According to rev-vdW-DF2, RuF2 adsorbed on Ru/Si-terminated CsCl-type RuSi(110) has a net QTAIM charge on the adsorbate of -1.25 e, an adsorption-induced work function change at a coverage of one adsorbate per 0.97 nm² of 0.15 eV and a highest unscaled harmonic adsorbate frequency ω_max of 495 cm-1.
At the r²SCAN+rVV10 level, SiMe4 adsorbed on bare Si(100), with buckled dimers (p(2×2)) (coverage 0.85 per nm², intact) shows a net atoms-in-molecules (Bader) charge on the adsorbate of -0.01 e and a vacuum level shift upon adsorption of -0.29 eV.
According to r²SCAN+rVV10, acetylacetone (enol) adsorbed on aminated monoclinic HfO2(001), with 3.8 bridging NH2 and 3.8 bridging OH per nm² (coverage 0.95 per nm², intact) (remark: the surface is metastable, as it has a lower form; at best metastable, as a reacted form is lower in r2SCAN+rVV10) has a net atoms-in-molecules (Bader) charge on the adsorbate of -0.01 e and a vacuum level shift upon adsorption of -0.95 eV.
According to r²SCAN+rVV10, NF3 adsorbed on bare CoSi2(111), ending in a Si-Co-Si trilayer (coverage 0.91 per nm², intact) (remark: at best metastable, as a reacted form is lower in r2SCAN+rVV10) has a net atoms-in-molecules (Bader) charge on the adsorbate of -0.03 e and a work function change upon adsorption of 0.04 eV.
At the rev-vdW-DF2 level, adsorbed ZnBr on W(110) (remark: some starts fell apart, so it may be short-lived) shows a net QTAIM charge on the adsorbate of -0.35 e, an adsorption-induced work function change at a coverage of one adsorbate per 1.14 nm² of -0.18 eV and a highest unscaled harmonic adsorbate frequency ω_max of 190 cm-1.
At the rev-vdW-DF2 level, Ni(PF₃) adsorbed on Ni-terminated δ-Ni₂Si(100) (axes b < a < c) shows a net QTAIM charge on the adsorbate of -0.16 e, an adsorption-induced work function change at a coverage of one adsorbate per 1.05 nm² of 0.25 eV and a highest unscaled harmonic adsorbate frequency ω_max of 824 cm-1.
According to r²SCAN+rVV10, H₂S over fluorinated rutile SnO₂(110) bearing F at 4.7 nm⁻² in terminal and 4.7 nm⁻² in bridging sites (coverage 0.78 per nm², intact) has a net atoms-in-molecules (Bader) charge on the adsorbate of 0.21 e and a vacuum level shift upon adsorption of -0.50 eV.
At the rev-vdW-DF2 level, SiH₃ adsorbed on the Ru(0001) surface precovered with 11.8 × 10^14 O atoms/cm² (1.02 nm² cell) shows a net QTAIM charge on the adsorbate of 0.32 e, an adsorption-induced work function change of -0.41 eV and a highest unscaled harmonic adsorbate frequency ω_max of 2158 cm-1.
According to rev-vdW-DF2, Ni(cyclo[C(CHCH3)CHCHCHCH]) adsorbed on Si-terminated NiSi2(111) (remark: a bond is so stretched that an adsorbate may be little more than its pieces) has a net QTAIM charge on the adsorbate of -1.18 e, an adsorption-induced work function change at a coverage of one adsorbate per 1.15 nm² of -0.57 eV and a highest unscaled harmonic adsorbate frequency ω_max of 3130 cm-1.
At the rev-vdW-DF2 level, adsorbed CH₃C(CH)N on Mo(111) shows a net QTAIM charge on the adsorbate of -1.54 e, an adsorption-induced work function change at a coverage of one adsorbate per 1.2 nm² of -0.33 eV and a highest unscaled harmonic adsorbate frequency ω_max of 3023 cm-1.
At the rev-vdW-DF2 level, SiBrCl bound to the silicon-terminated (101̄1) face of hexagonal-phase MoSi₂ (remark: some starts fell apart, so it may be short-lived) shows a net QTAIM charge on the adsorbate of -0.18 e, an adsorption-induced work function change at a coverage of one adsorbate per 1.07 nm² of 0.23 eV and a highest unscaled harmonic adsorbate frequency ω_max of 500 cm-1.
According to r²SCAN+rVV10, atomic H adsorbed on fluorinated rutile GeO2(110), with 5.6 terminal F and 5.6 bridging F per nm² (coverage 0.93 per nm²) (remark: a self-trapped state could be lower; the gap nearly closes, so it's sensitive to the cell and method) has a net atoms-in-molecules (Bader) charge on the adsorbate of 0.75 e, a vacuum level shift upon adsorption of -1.04 eV and a modulus of the adsorbate's Hirshfeld-projected spin magnetic moment of 0.00 Bohr magnetons.